Cs2Cu2ZrTe4 (P1, No. 1) by PBEsol -> mean atomic volume 33.7 Å^3/atom
ZrAu4 (I4/m, No. 87), biaxial ε_∥ = +1%, (001) plane by HSEsol+SOC -> mean atomic volume 17.4 Å^3/atom
full-Heusler TiRu2Ga by HSE06 -> mean atomic volume 13.8 Å^3/atom
Pb3SnS4 (Cmmm, No. 65), at a pressure of 6 GPa by r2SCAN -> mean atomic volume 23.9 Å^3/atom